DFT (r2SCAN) run on In2GaAsP2 [Cc] finished: direction-averaged hole mass m_h (harmonic mean) = 0.161 m0, ΔH_mix relative to Ga3AsP2 (Cc) and In3AsP2 (Cc) = 12.66 meV per atom
DFT (PBE) run on AgCuNiSn [F-43m], (110) surface, 8.9 Å film finished: surface energy γ = 0.73 J/m2
DFT (PBE) run on hexagonal CuSrP [P63/mmc], neutral copper vacancy (VCu), 24 atoms per supercell (remark: doubtful) finished: density of states N(E) averaged over approximately E_F ± 0.4 eV = 0.170 states/eV per atom
DFT (r2SCAN) run on tetragonal TiZrHf2O8 [I-4] finished: unit-cell edge length a = 5.023 angstrom, lattice parameter c = 10.42 angstrom
DFT (LDA) run on monoclinic ZnCdCl4 [C2/m] finished: electron effective mass m* = 0.34 m0
DFT (LDA) run on monoclinic Al3Cu2Ag [P2/m], (110) surface, t_film = 9.5 Å finished: electron work function = 4.52 eV
DFT (PBEsol) run on SnGe3 [P3m1], neutral Ge vacancy (site 3 of 6), 32-atom cell, Sn-rich finished: formation energy E_f = 1.17 eV
HSE06@PBE run on CuPt-ordered AlInP2, (11-20) surface, t_film = 8.1 Å finished: computed min. direct gap = 2.427 eV; vs measured: Al0.5In0.5P (alloy, F-43m): smallest direct gap = 2.61 eV (film, 6e+17 carriers per cm³, p-type cladding layer in laser structure, photoreflectance)